Computed values

Task: estimate the r2SCAN+rVV10 and r2SCAN result for ThCl4 (I41/amd).
Answer: hole Fröhlich coupling constant 4.04, polaron binding energy E_p (holes) 126 meV and average LO phonon energy 29 meV

Q: What does DFT (r2SCAN) give for TlHPO3 (P21/c)?
A: The ω_max is 2766 1/cm, the first moment of the normalized phonon density of states is 592 1/cm, the Debye temperature from the mean phonon frequency is 1136 K, the largest frequency gap in the phonon band structure is 1322 1/cm, the zero-point vibrational energy is 110.1 meV/atom and the isochoric specific heat capacity (298 K) is 0.332 J g⁻¹ K⁻¹.

Task: estimate the DFT (r2SCAN) result for ZnTi(SO4)3 (R3c).
Answer: ω_max 1344 1/cm, first moment of the normalized phonon density of states 509 1/cm, Debye temperature from the mean phonon frequency 976 K, largest frequency gap in the phonon band structure 240 1/cm, zero-point vibrational energy 94.7 meV/atom and isochoric specific heat capacity (298 K) 0.676 J g⁻¹ K⁻¹

Q: What does DFT (r2SCAN) give for B82-Zr2Al (P63/mmc)?
A: The 1D u_rms(Zr) at 298 K is 0.078 Å and the 1D u_rms(Al) at 298 K is 0.083 Å.

Q: What does r2SCAN+rVV10 give for CdInSbTe (R3m) (for T = 600 K)?
A: The lattice heat conductivity is 2.2 W/(m K), the lattice contribution to thermal conductivity in the isotopically pure limit is 2.2 W/(m K), the κ_lat (grain size 100 nm) is 1.4 W/(m K), the lattice contribution to the thermal diffusivity is 1.9 mm²/s, the volumetric heat capacity at constant volume is 1.19 MJ/(m³ K) and the mode-heat-capacity-weighted average anharmonic linewidth as a percentage of frequency is 4.6.

Q: What does DFT (r2SCAN) give for CaAuAs (P63/mmc)?
A: The 1D u_rms(Ca) at 298 K is 0.112 Å, the 1D u_rms(Au) at 298 K is 0.113 Å and the 1D u_rms(As) at 298 K is 0.109 Å.

Task: estimate the DFT (r2SCAN) result for ordered Cu3Ta0.5Nb0.5S4 (P-4m2).
Answer: 1D u_rms(Cu) at 298 K 0.121 Å, 1D u_rms(Ta) at 298 K 0.077 Å, 1D u_rms(Nb) at 298 K 0.077 Å and 1D u_rms(S) at 298 K 0.098 Å

Q: What does r2SCAN + spin-orbit coupling give for conduction-band electrons in cervantite (antimony tetroxide)?
A: The Seebeck coefficient S at T = 900 K and doping concentration 1e+18 cm⁻³ is -657 uV/K, the Seebeck coefficient S at T = 900 K and doping concentration 1e+19 cm⁻³ is -459 uV/K, the Seebeck coefficient S at T = 900 K and doping concentration 1e+20 cm⁻³ is -264 uV/K and the Seebeck coefficient S at T = 900 K and doping concentration 1e+21 cm⁻³ is -92 uV/K.

Task: estimate the r2SCAN+U result for ZnFeF4 (Cmmm).
Answer: vibrational contribution to the free energy at 50 K 47 meV/atom, vibrational contribution to the free energy at 100 K 45 meV/atom, vibrational contribution to the free energy at 200 K 33 meV/atom, vibrational contribution to the free energy at 298 K 12 meV/atom, vibrational contribution to the free energy at 600 K -94 meV/atom and vibrational contribution to the free energy at 1000 K -291 meV/atom

Q: What does r2SCAN + spin-orbit coupling give for Ba5Sn3 (I4/mcm) (remark: The undoped crystal's own electrons and holes change the coefficient by 10 μV/K or more up to 10²⁰ per cm³ at 300 K, up to 10²⁰ at 600 K and up to 10²¹ at 900 K, and the second set's often at heavier doping and lower temperature too. Those values hang on the overlap, and on giving electrons and holes the same relaxation time. r2SCAN can close a real gap. HSE06 gives these bands no gap)?
A: The intrinsic Seebeck coefficient along the a axis at 300 K is 51 uV/K, the intrinsic Seebeck coefficient along the a axis at 600 K is 58 uV/K, the intrinsic Seebeck coefficient along the a axis at 900 K is 52 uV/K, the Seebeck coefficient S_c of the undoped material at 300 K is -68 uV/K, the Seebeck coefficient S_c of the undoped material at 600 K is -126 uV/K and the Seebeck coefficient S_c of the undoped material at 900 K is -145 uV/K.

Q: What does DFT (r2SCAN) give for lithium tellurate (P4122) (remark: signs depend on the cell's orientation)?
A: The bare electronic contribution to r41 is 0.00 pm/V.

Task: estimate the HSE06 + spin-orbit coupling result for conduction-band electrons in AgRh(SO4)2 (C2/m).
Answer: Seebeck coefficient S at T = 900 K and doping concentration 1e+18 cm⁻³ -800 uV/K, Seebeck coefficient S at T = 900 K and doping concentration 1e+19 cm⁻³ -602 uV/K, Seebeck coefficient S at T = 900 K and doping concentration 1e+20 cm⁻³ -403 uV/K and Seebeck coefficient S at T = 900 K and doping concentration 1e+21 cm⁻³ -202 uV/K